{"formula": "K₃Ta(O₂)₄ (potassium tetraperoxotantalate)", "sg": "I-42m", "xc": "HSE06", "calculated minimum direct band gap [eV]": 5.62}
{"formula": "Sr3CaO4", "sg": "Cmmm", "xc": "HSE06", "calculated minimum direct band gap [eV]": 4.84, "bandgap calculated with spin–orbit coupling (SOC) [eV]": 4.78}